DFT results

Within HSE06 hybrid DFT, the C_{Al}–Ga_{Al} center in α-aluminium oxide (charge +3, spin 1, about C1 symmetry, nucleus: O with 3 Al at 1.84 to 2.03 Å, 2.81 Å from the atom with the most spin) is found to have a ¹⁷O A_iso of -25.0 MHz, an anisotropic ¹⁷O hyperfine coupling constant b (A∥ = a + 2b) of -56.3 MHz, an e²qQ/h for ¹⁷O of -11.5 MHz, a η_EFG of 0.26, an integrated spin magnetization in the atom's Voronoi volume of 0.715 electrons and an atomic s spin population ρs (PAW sphere) of 0.011 electrons.
Ga_{Zr} in m-zirconium oxide (charge +2, spin 3/2, about C1 symmetry, nucleus: O with 1 Ga at 1.92 Å and 3 Zr at 2.22 to 2.47 Å, 3.25 Å from the atom with the most spin) was studied in r2SCAN on HSE06 geometries (remark: a lower, rearranged state exists; in a test radical the isotropic part was over 25% off the all-electron value), where its ¹⁷O A_iso equals -3.39 MHz and its anisotropic ¹⁷O hyperfine coupling constant b (A∥ = a + 2b) equals -3.20 MHz.